First-principles data

With r²SCAN, we obtain for rhombohedral PbTl [R-3m, #166] a ρ of 11.18 g cm⁻³, a formation energy with respect to competing phases of 17 meV per atom, an atomization energy per atom of 2.45 eV per atom and a DOS(E_F) of 0.44 per eV per atom.

Calculations on orthorhombic BiInTe [Pnma, #62] with r²SCAN+rVV10 yield a ρ of 7.23 g cm⁻³, a formation energy with respect to competing phases of -13 meV per atom and an atomization energy per atom of 2.87 eV per atom.